DFT results

| Crystal | Space group | Case | Theory | Remark | E_vac − E_F [eV] |
|---|---|---|---|---|---|
| CoPtPdNi | I4̄m2 | (1 0 0) surface plane, thickness t = 3.8 Å | vdW-DF-cx | - | 5.0 |
| FeCo₂Ni₂ | R3m | (112̄0) surface plane, thickness t = 6.1 Å | LDA | - | 4.4 |
| Hf₃RhS₆ | R3̄ | (112̄0) surface plane, thickness t = 6.1 Å | PBEsol | - | 4.9 |
| TaPt2S3Se3 | Cm | sheet, 1 layer | HISS | doubtful | 4.8 |
| NbW₂Mo₈ | C2/m | (1 0 0) surface plane, thickness t = 11.2 Å | PBEsol | - | 4.1 |
| RuPdGa₂ | Fm3̄m | (1 1 0) surface plane, thickness t = 6.4 Å | HSEsol | - | 4.8 |
| Ti4CSb2 | - | (001) film, about 14 Å thick (on the ordered crystal's own axes), with Hf for the outermost Ti | PBEsol | - | 3.6 |
| V₃Mn₂Al₂ | R3̄m | (101̄1) surface plane, thickness t = 10.6 Å | PBEsol | - | 4.4 |
| IrCo₅Al₆ | Cmmm | (0 1 0) surface plane, thickness t = 12.1 Å | HSE06 | - | 4.8 |
| Ta₂Se | - | neutral Ta vacancy (VTa) (14-fold site) in a sheet, calculated in a cell of 54 atoms | LDA | - | 4.1 |
| Ta₂Pd₃ | I4/mmm | (1 1 0) surface plane, thickness t = 6.0 Å | PBEsol | - | 4.5 |
| Au₂Ag₃ | Immm | (0 0 1) surface plane, thickness t = 14.3 Å | LDA | - | 4.6 |
| BaPdGe₃ | I4mm | (1 0 0) surface plane, thickness t = 4.5 Å | optB88-vdW | - | 3.8 |
| HfRuCoAl | F4̄3m | (1 1 0) surface plane, thickness t = 4.3 Å | r²SCAN | - | 4.3 |
| LaRhNiSi₂ | P4/nmm | (1 0 0) surface plane, thickness t = 8.2 Å | r²SCAN | - | 3.9 |
| Au4Si | C2221 | (001) surface, 7.8 Å film | r²SCAN | - | 4.9 |
| CaScZnGa | F4̄3m | (1 1 0) surface plane, thickness t = 4.9 Å | PBEsol | - | 2.9 |
| Sr₂IrO₃ | Immm | (1 0 0) surface plane, thickness t = 3.6 Å | r²SCAN | doubtful | 2.2 |
| Sc₃CoZn₂ | P4/mmm | (1 1 0) surface plane, thickness t = 9.0 Å | r²SCAN | - | 3.8 |
| Ti₃V₂N₄ | C2/m | (0 0 1) surface plane, thickness t = 18.6 Å | r²SCAN | - | 3.9 |
| HfNb₅C₄ | C2/m | (1 0 0) surface plane, thickness t = 6.6 Å | PBEsol | - | 4.1 |
| Ba₆Mg₂In | Fmmm | (1 0 0) surface plane, thickness t = 6.1 Å | PBEsol | - | 2.5 |
| MgAg2In | Fm-3m | (110) surface, 7.0 Å film | PBEsol | - | 4.3 |
| AuCu2Zn | Pmmm | (110) surface, 8.7 Å film | r2SCAN+SOC | - | 4.9 |
| Nb2Co3Sn | - | (10-10) film, about 9 Å thick (on the ordered crystal's own axes), with Ni for the outermost Co | r²SCAN | - | 4.3 |
| Pt₈Ag | P3̄1m | (0001) surface plane, thickness t = 6.8 Å | MS1 | - | 5.8 |
| TiPtSe₄ | - | In-on-Ti substitution (InTi) in a sheet, on 1 of 6 sublattice sites | HSE06 | - | 5.9 |
| Pt₃Ag₂ | - | slab cut parallel to the (0001) plane, ~12 Å thick, outermost Pt replaced by Cu | PBEsol | doubtful | 4.8 |
| Y4Ga2N | I4/mmm | (001) surface, 7.4 Å film | r2SCAN+D3(BJ)+SOC | - | 2.8 |
| La₂PdAl₆ | P3̄m1 | (101̄0) surface plane, thickness t = 21.0 Å | r2SCAN+SOC | - | 3.0 |
| Mn₂NiAl₃ | P4/mmm | (1 1 0) surface plane, thickness t = 7.8 Å | HISS | - | 4.5 |
| Zr₃Se₄ | C2/m | (1 1 0) surface plane, thickness t = 10.4 Å | LDA | - | 4.5 |